crystal, symmetry, case, theory, remark, result
tetragonal InPt2Zr, "P4_2/mmc, no. 131", -, DFT (r2SCAN), -, electronic DOS in a window of about ±0.4 eV centered on the Fermi energy 0.578 states/eV per atom
hexagonal AlCo3Mo2, "P6_3/mmc, no. 194", -, vdW-DF3-opt2, -, electronic DOS in a window of about ±0.4 eV centered on the Fermi energy 1.328 states/eV per atom
tetragonal GdLiMg2, "I4/mmm, no. 139", -, TASK, -, electronic DOS in a window of about ±0.4 eV centered on the Fermi energy 0.412 states/eV per atom; largest local spin magnetic moment μ_spin 7.275 μB
Zr2Ti2Fe2As3, P1, -, HLE17, -, electronic DOS in a window of about ±0.4 eV centered on the Fermi energy 0.769 states/eV per atom
rhombohedral C2Ge5Si6Sn, "R3m, no. 160", at 3 GPa, DFT (r2SCAN), -, electronic DOS in a window of about ±0.4 eV centered on the Fermi energy 0.060 states/eV per atom
hexagonal AlGa2N2Sb, "P6_3mc, no. 186", -, EV93, doubtful, electronic DOS in a window of about ±0.4 eV centered on the Fermi energy 0.197 states/eV per atom
monoclinic Ga2ScSe6Y3, "Cm, no. 8", +1.6% biaxial strain in the (100) plane, DFT (LDA), -, electronic DOS in a window of about ±0.4 eV centered on the Fermi energy 0.494 states/eV per atom
tetragonal FePdZr2, "P4/mmm, no. 123", spins 120° spiral, DFT (LDA), -, electronic DOS in a window of about ±0.4 eV centered on the Fermi energy 1.035 states/eV per atom
monoclinic As2Ga3P, "C2/c, no. 15", -, DFT (r2SCAN), -, electronic DOS in a window of about ±0.4 eV centered on the Fermi energy 0.443 states/eV per atom
La2Pt8NiPd, P6/mmm, +1% biaxial strain in the (10-10) plane, HSEsol, -, electronic DOS in a window of about ±0.4 eV centered on the Fermi energy 0.544 states/eV per atom
cubic chromium disulfide, "Fd-3m, no. 227", -, rev-vdW-DF2, -, electronic DOS in a window of about ±0.4 eV centered on the Fermi energy 0.705 states/eV per atom; electron spin polarization in an energy window around E_F 79.20 %; largest local spin magnetic moment μ_spin 2.266 μB; energy relative to the 1T phase 27.62 meV per atom
TiTa2NbS8, P2/m, +3.6% shear strain between [100] and [001], optB88-vdW, -, electronic DOS in a window of about ±0.4 eV centered on the Fermi energy 0.496 states/eV per atom
Ti5NbNi6, Immm, -, BEEF-vdW, -, electronic DOS in a window of about ±0.4 eV centered on the Fermi energy 1.063 states/eV per atom
cubic bismuth monotelluride, "Fm-3m, no. 225", -, optB86b-vdW, -, electronic DOS in a window of about ±0.4 eV centered on the Fermi energy 0.777 states/eV per atom
rhombohedral Bi2Ge3Se6, "R3m, no. 160", at 2 GPa, rev-vdW-DF2, -, electronic DOS in a window of about ±0.4 eV centered on the Fermi energy 0.220 states/eV per atom
orthorhombic NbO8TaTi2, "C222, no. 21", -, DFT (r2SCAN), -, electronic DOS in a window of about ±0.4 eV centered on the Fermi energy 0.436 states/eV per atom; electron spin polarization in an energy window around E_F 72.02 %; largest local spin magnetic moment μ_spin 0.569 μB
hexagonal GeN2Ti3, "P6_3/mmc, no. 194", -0.75% biaxial strain in the (11-20) plane, DFT-PBEsol, -, electronic DOS in a window of about ±0.4 eV centered on the Fermi energy 0.448 states/eV per atom; energy difference ΔE with respect to the unstrained lattice 1.755 meV per atom; direction-averaged in-plane stress σ_ip (positive for tension) -3.256 GPa
TaNbZr2Se6Te2, P3m1, -, hybrid DFT (HSE06), -, electronic DOS in a window of about ±0.4 eV centered on the Fermi energy 0.352 states/eV per atom
triclinic HfIn2Nb3, "P1, no. 1", -, DFT (r2SCAN), -, electronic DOS in a window of about ±0.4 eV centered on the Fermi energy 0.727 states/eV per atom
hexagonal AlN2Nb3, "P6_3/mmc, no. 194", -, HISS, -, electronic DOS in a window of about ±0.4 eV centered on the Fermi energy 0.460 states/eV per atom
orthorhombic AuCsTe3U, "Cmcm, no. 63", -, DFT-PBEsol, -, electronic DOS in a window of about ±0.4 eV centered on the Fermi energy 1.059 states/eV per atom; electron spin polarization in an energy window around E_F 98.96 %
orthorhombic AgAu2Cd2MgY3, "Amm2, no. 38", Amm2 order with 67% unlike pairs, hybrid DFT (HSE06), -, electronic DOS in a window of about ±0.4 eV centered on the Fermi energy 0.556 states/eV per atom
trigonal Ni12Si7Zr2, "P-3, no. 147", -2.4% biaxial strain in the (11-20) plane, DFT-PBEsol, -, electronic DOS in a window of about ±0.4 eV centered on the Fermi energy 0.504 states/eV per atom; energy difference ΔE with respect to the unstrained lattice 13.13 meV per atom; direction-averaged in-plane stress σ_ip (positive for tension) -7.372 GPa
orthorhombic CoFe5Pt6, "Cmmm, no. 65", at 2.5 GPa, DFT-PBEsol, -, electronic DOS in a window of about ±0.4 eV centered on the Fermi energy 0.831 states/eV per atom; electron spin polarization in an energy window around E_F -36.09 %; largest local spin magnetic moment μ_spin 2.906 μB